Simulation summary

C on O's site with added H near the interface of amorphous SiO2 on amorphous InGaZnO4 (model 2) (3.4 Å into the amorphous InGaZnO4 from interface 2) was studied in TASK (remark: one site in one model; a metastable level in HSE06; the same calculation in HSE06 missed its lab check), where its (0/-1) charge transition level above the VBM of amorphous InGaZnO4 equals 1.13 eV.
substitutional C on an O site with added H near the amorphous HfO2/amorphous InGaZnO4 interface (0.9 Å deep in a-InGaZnO4, measured from interface 1) was studied in DFT-HSE06 (remark: one site in one model; the glass itself may hold the carrier; the passivant doesn't stay bonded at the defect; includes a wider rearrangement of the stack; an unsure charge correction; its depth differs with its charge; this method missed its lab check), where its (+7/+5) charge transition level above the VBM of amorphous InGaZnO4 equals 1.86 eV.
a V_O complex with 2 N replacing 2 neighboring O, near the a-Al2O3/a-InGaZnO4 interface (0.2 Å deep in a-InGaZnO4, measured from interface 1) was studied in HISS (remark: one site in one model; one charge is only metastable; involves a charge at which two N have bonded as N2 or its anion; the defect moves or rebonds away from this site; includes a wider rearrangement of the stack; an unsure charge correction; the same calculation in HSE06 missed its lab check), where its (+3/+2) charge transition level above the VBM of amorphous InGaZnO4 equals 3.60 eV and its (+2/+1) charge transition level above the VBM of amorphous InGaZnO4 equals 3.65 eV.